Within ωB97M-V//r²SCAN+rVV10, the reaction O-Mg(C5H5)* + H2O + H2O → O-Mg(OH)* + CpH + H2O (co-reactant's ligand exchange; following O-H* + MgCp2 → O-Mg(C5H5)* + CpH; the grafted Mg is bonded to one O and one OH of the surface) on SiO₂(101) surface (α-cristobalite) bearing 4.9 OH/nm² as single silanols (periodic surface cell, 1.63 nm²) (remark: r2SCAN+rVV10 missed its lab check on barriers) is found to have a ΔE‡ (from the adsorbed state) of 1.41 eV, an apparent activation energy (TS relative to the separated reactants) of -0.48 eV, a reverse barrier height with respect to the products in their adsorbed state of 1.10 eV and an overall energy barrier including desorption (largest rise from any state to a later one) of 1.82 eV.